amorphous InGaZnO$_4$ with a low mass density of 5.53 g cm⁻³, O atom (bonded to 1 In, 1 Ga and 2 Zn; 2.59 Å from the defect) at an O vacancy holding one H (charge -1; as H on metal; the missing O was bonded to 2 In, 1 Ga and 1 Zn; nearest metals Zn at 1.9 Å, Ga at 2.0 Å, In at 2.6 Å, In at 2.8 Å and Ga at 3.2 Å) / HSE06 on r2SCAN geometries (remark: such values missed their lab check; a learned potential made the glass; metals trap two of the electrons, and in HSE06 such forms are almost never as stable as charge +1; the sign means little, as η is near 1) / quadrupole coupling C_Q of ¹⁷O 3.34 MHz
amorphous In-Ga-O with In:Ga = 1:2, O atom (neighbours In at 2.08 Å (which has 6 O), In at 2.17 Å (6 O), In at 2.17 Å (5 O), In at 2.63 Å (5 O); 2.7 Å from the defect) at interstitial H (charge -1; as H on metal; nearest metals In at 1.8 Å, In at 2.0 Å, Ga at 2.8 Å, In at 3.0 Å and In at 3.6 Å) / r2SCAN (remark: such values missed their lab check; a learned potential made the glass; usually not the lowest form at this charge; includes a lasting rearrangement of the glass) / quadrupole coupling C_Q of ¹⁷O -2.61 MHz / field-gradient asymmetry η 0.65
amorphous In-Ga-Zn oxide (In:Ga:Zn = 4:2:3), O atom (bonded to 2 In and 2 Zn; 3.18 Å from the defect) at an O vacancy (charge 0; the missing O was bonded to 1 In, 1 Ga and 2 Zn; nearest metals Ga at 1.7 Å, Zn at 1.9 Å, Zn at 2.0 Å, In at 2.9 Å and Ga at 3.2 Å) / r2SCAN (remark: such values missed their lab check; a learned potential made the glass) / quadrupole coupling C_Q of ¹⁷O 2.57 MHz / field-gradient asymmetry η 0.52
amorphous In-Zn-O with In:Zn = 5:1, O atom (bonded to 4 In; to 3 In without the defect; 2.53 Å from the defect) at an O vacancy holding one H (charge +1; as H on metal; the missing O was bonded to 4 In; nearest metals In at 2.2 Å, In at 2.3 Å, In at 2.5 Å, In at 2.7 Å and Zn at 2.9 Å) / HSE06 on r2SCAN geometries (remark: such values missed their lab check; a learned potential made the glass) / quadrupole coupling C_Q of ¹⁷O 3.23 MHz
amorphous In-Ga-Zn oxide (In:Ga:Zn = 2:2:1), O atom (neighbours Ga at 1.84 Å (which has 4 O), Ga at 1.87 Å (4 O), Ga at 1.88 Å (4 O); 2.75 Å from the defect) at interstitial H (charge -1; as H on metal; nearest metals Ga at 1.8 Å, Zn at 1.9 Å, In at 2.0 Å, Ga at 3.3 Å and Zn at 3.7 Å) / HSE06 on r2SCAN geometries (remark: such values missed their lab check; a learned potential made the glass; usually not the lowest form at this charge) / quadrupole coupling C_Q of ¹⁷O 5.49 MHz / field-gradient asymmetry η 0.10
amorphous indium gallium zinc oxide with an atomic ratio of In:Ga:Zn = 2:1:1, O atom (bonded to 1 In, 1 Ga and 1 Zn; 2.92 Å from the defect) at interstitial H (charge +1; as a hydroxyl; nearest metals Zn at 2.5 Å, In at 2.5 Å, In at 2.6 Å, Ga at 2.7 Å and In at 3.1 Å) / r2SCAN (remark: such values missed their lab check; a learned potential made the glass) / quadrupole coupling C_Q of ¹⁷O 3.94 MHz / field-gradient asymmetry η 0.51
amorphous indium gallium zinc oxide with an atomic ratio of In:Ga:Zn = 2:1:2, O atom (bonded to 3 In and 1 Zn; 3.48 Å from the defect) at an O vacancy holding two H (charge 0; as two H on metals; the missing O was bonded to 2 In and 2 Zn; nearest metals In at 2.2 Å, In at 2.2 Å, Zn at 2.6 Å, Zn at 3.1 Å and In at 3.7 Å) / LAK on r2SCAN geometries (remark: such values missed their lab check; a learned potential made the glass) / quadrupole coupling C_Q of ¹⁷O -2.56 MHz
amorphous In-Ga oxide (In:Ga = 3:1), O atom (bonded to 2 In and 2 Ga; 3.83 Å from the defect) at an O vacancy (charge 0; the missing O was bonded to 1 In and 2 Ga; nearest metals Ga at 2.0 Å, In at 2.0 Å, Ga at 2.7 Å, Ga at 3.2 Å and In at 3.5 Å) / HSE06 on r2SCAN geometries (remark: such values missed their lab check; a learned potential made the glass) / quadrupole coupling C_Q of ¹⁷O -1.91 MHz
amorphous In-Zn-O with In:Zn = 1:3, O atom (bonded to 2 In and 2 Zn; 2.68 Å from the defect) at interstitial H (charge -1; as a hydroxyl; nearest metals Zn at 2.6 Å, In at 2.7 Å, In at 2.8 Å, Zn at 2.9 Å and Zn at 2.9 Å) / HSE06 on r2SCAN geometries (remark: such values missed their lab check; a learned potential made the glass; it may ionize in a larger cell; metals trap two of the electrons, and in HSE06 such forms are almost never as stable as charge +1) / quadrupole coupling C_Q of ¹⁷O 3.60 MHz
amorphous Ga-Zn-O with Ga:Zn = 5:1, O atom (bonded to 3 Ga; 3.55 Å from the defect) at interstitial H (charge +1; as a hydroxyl; nearest metals Ga at 2.4 Å, Zn at 2.4 Å, Ga at 2.6 Å, Ga at 3.1 Å and Ga at 3.2 Å) / LAK on r2SCAN geometries (remark: such values missed their lab check; a learned potential made the glass) / quadrupole coupling C_Q of ¹⁷O 5.76 MHz
non-crystalline In$_2$O$_3$, O atom (bonded to 4 In at 2.13 to 2.30 Å), defect-free, melt-quenched sample 4 / LAK on r2SCAN geometries (remark: such values missed their lab check; a learned potential made the glass) / quadrupole coupling C_Q of ¹⁷O -1.57 MHz
amorphous indium gallium zinc oxide with an atomic ratio of In:Ga:Zn = 5:1:3, O atom (bonded to 4 In; 2.63 Å from the defect) at interstitial H (charge -1; as H on metal; nearest metals In at 1.9 Å, In at 1.9 Å, In at 2.5 Å, In at 2.8 Å and Zn at 3.3 Å) / HSE06 on r2SCAN geometries (remark: such values missed their lab check; a learned potential made the glass; usually not the lowest form at this charge) / quadrupole coupling C_Q of ¹⁷O -2.27 MHz
amorphous indium gallium zinc oxide with an atomic ratio of In:Ga:Zn = 4:1:1, O atom (bonded to 3 In; 3.66 Å from the defect) at interstitial H (charge -1; as a hydroxyl; nearest metals Ga at 2.3 Å, In at 2.4 Å, In at 2.6 Å, Zn at 2.7 Å and In at 2.7 Å) / HSE06 on r2SCAN geometries (remark: such values missed their lab check; a learned potential made the glass; metals trap two of the electrons, and in HSE06 such forms are almost never as stable as charge +1) / quadrupole coupling C_Q of ¹⁷O 5.50 MHz
amorphous indium gallium zinc oxide with an atomic ratio of In:Ga:Zn = 1:3:2, O atom (bonded to 1 Ga and 2 Zn; 2.82 Å from the defect) at an O vacancy (charge 0; the missing O was bonded to 3 Ga; nearest metals Ga at 1.4 Å, Ga at 1.7 Å, Ga at 2.1 Å, Ga at 3.5 Å and Ga at 3.5 Å) / LAK on r2SCAN geometries (remark: such values missed their lab check; a learned potential made the glass) / quadrupole coupling C_Q of ¹⁷O 5.15 MHz
amorphous indium gallium zinc oxide with an atomic ratio of In:Ga:Zn = 3:1:2, O atom (bonded to 1 In, 1 Ga and 1 Zn at 1.84 to 2.09 Å), defect-free, melt-quenched sample 1 / LAK on r2SCAN geometries (remark: such values missed their lab check; a learned potential made the glass) / quadrupole coupling C_Q of ¹⁷O 5.18 MHz
amorphous indium gallium zinc oxide with an atomic ratio of In:Ga:Zn = 3:2:1, O atom (bonded to 3 In; to 4 In without the defect; 3.74 Å from the defect) at an O vacancy holding one H (charge -1; as H on metal; the missing O was bonded to 2 In and 2 Ga; nearest metals Ga at 2.0 Å, In at 2.1 Å, In at 2.2 Å, Ga at 2.2 Å and In at 3.5 Å) / LAK on r2SCAN geometries (remark: such values missed their lab check; a learned potential made the glass; metals trap two of the electrons, and in HSE06 such forms are almost never as stable as charge +1) / quadrupole coupling C_Q of ¹⁷O 4.27 MHz
amorphous In-Ga-Zn oxide (In:Ga:Zn = 3:1:1), O atom (neighbours In at 2.01 Å (which has 5 O), In at 2.07 Å (5 O), In at 2.08 Å (6 O); 2.83 Å from the defect) at an O vacancy (charge 0; the missing O was bonded to 3 In; nearest metals In at 1.7 Å, In at 1.8 Å, In at 2.2 Å, In at 3.2 Å and Ga at 3.6 Å) / HSE06 on r2SCAN geometries (remark: such values missed their lab check; a learned potential made the glass) / quadrupole coupling C_Q of ¹⁷O 4.84 MHz / field-gradient asymmetry η 0.74
amorphous In-Ga-Zn oxide (In:Ga:Zn = 1:2:1), O atom (bonded to 2 Ga and 2 Zn; to 1 Ga and 3 Zn without the defect; 3.84 Å from the defect) at interstitial H (charge +1; as a hydroxyl; nearest metals Zn at 2.3 Å, Ga at 2.5 Å, In at 2.7 Å, Zn at 2.8 Å and Ga at 3.0 Å) / LAK on r2SCAN geometries (remark: such values missed their lab check; a learned potential made the glass; includes a lasting rearrangement of the glass; the sign means little, as η is near 1) / quadrupole coupling C_Q of ¹⁷O 2.20 MHz
amorphous In-Ga-O with In:Ga = 1:1, O atom (bonded to 1 In and 2 Ga; 2.78 Å from the defect) at interstitial H (charge -1; as H on metal; nearest metals Ga at 1.6 Å, In at 1.9 Å, Ga at 2.7 Å, In at 2.9 Å and Ga at 3.0 Å) / r2SCAN (remark: such values missed their lab check; a learned potential made the glass; usually not the lowest form at this charge) / quadrupole coupling C_Q of ¹⁷O 4.96 MHz / field-gradient asymmetry η 0.56
amorphous In-Ga oxide (In:Ga = 2:1), O atom (neighbours Ga at 1.91 Å (which has 5 O), In at 2.23 Å (6 O), In at 2.47 Å (6 O), In at 2.50 Å (6 O), In at 2.52 Å (5 O); 2.79 Å from the defect) at interstitial H (charge -1; as H on metal; nearest metals In at 1.8 Å, In at 2.2 Å, Ga at 2.3 Å, In at 2.6 Å and Ga at 3.5 Å) / r2SCAN (remark: such values missed their lab check; a learned potential made the glass; usually not the lowest form at this charge) / quadrupole coupling C_Q of ¹⁷O -3.24 MHz / field-gradient asymmetry η 0.87
amorphous In-Zn-O with In:Zn = 1:2, O atom (bonded to 2 In and 2 Zn at 1.92 to 2.59 Å), defect-free, melt-quenched sample 2 / r2SCAN (remark: such values missed their lab check; a learned potential made the glass) / quadrupole coupling C_Q of ¹⁷O 2.02 MHz / field-gradient asymmetry η 0.07
amorphous indium gallium zinc oxide with an atomic ratio of In:Ga:Zn = 1:3:6, O atom (bonded to 2 Ga and 1 Zn; 2.98 Å from the defect) at an O vacancy (charge 0; the missing O was bonded to 1 In, 2 Ga and 1 Zn; nearest metals Ga at 1.6 Å, Ga at 1.7 Å, Zn at 1.8 Å, In at 2.8 Å and Ga at 3.2 Å) / HSE06 on r2SCAN geometries (remark: such values missed their lab check; a learned potential made the glass) / quadrupole coupling C_Q of ¹⁷O 4.98 MHz
amorphous In-Zn oxide (In:Zn = 1:1), O atom (bonded to 4 Zn; 2.96 Å from the defect) at an O vacancy holding one H (charge +1; as H on metal; the missing O was bonded to 2 In and 1 Zn; nearest metals Zn at 1.9 Å, In at 1.9 Å, In at 2.1 Å, Zn at 3.4 Å and Zn at 3.5 Å) / LAK on r2SCAN geometries (remark: such values missed their lab check; a learned potential made the glass) / quadrupole coupling C_Q of ¹⁷O -1.63 MHz
amorphous indium gallium zinc oxide with an atomic ratio of In:Ga:Zn = 10:1:1, O atom (bonded to 3 In at 2.07 to 2.19 Å), defect-free, melt-quenched sample 2 / LAK on r2SCAN geometries (remark: such values missed their lab check; a learned potential made the glass) / quadrupole coupling C_Q of ¹⁷O 3.01 MHz
amorphous indium gallium zinc oxide with an atomic ratio of In:Ga:Zn = 1:1:4, O atom (bonded to 4 Zn; 2.66 Å from the defect) at an O vacancy holding two H (charge 0; as two H on metals; the missing O was bonded to 2 Ga and 1 Zn; nearest metals Zn at 1.9 Å, Ga at 1.9 Å, Ga at 2.1 Å, Ga at 3.0 Å and Ga at 3.1 Å) / LAK on r2SCAN geometries (remark: such values missed their lab check; a learned potential made the glass; includes a lasting rearrangement of the glass) / quadrupole coupling C_Q of ¹⁷O 2.68 MHz
amorphous Ga-Zn-O with Ga:Zn = 1:2, O atom (bonded to 1 Ga and 2 Zn; 2.79 Å from the defect) at an O vacancy holding one H (charge -1; as H on metal; the missing O was bonded to 2 Ga and 1 Zn; nearest metals Ga at 1.6 Å, Ga at 1.7 Å, Zn at 2.1 Å, Zn at 2.6 Å and Zn at 3.5 Å) / r2SCAN (remark: such values missed their lab check; a learned potential made the glass; metals trap two of the electrons, and in HSE06 such forms are almost never as stable as charge +1) / quadrupole coupling C_Q of ¹⁷O 4.75 MHz / field-gradient asymmetry η 0.81
amorphous In-Ga oxide (In:Ga = 1:5), O atom (bonded to 4 Ga at 1.87 to 2.15 Å), defect-free, quenched sample 1 / LAK on r2SCAN geometries (remark: such values missed their lab check; a learned potential made the glass) / quadrupole coupling C_Q of ¹⁷O 3.48 MHz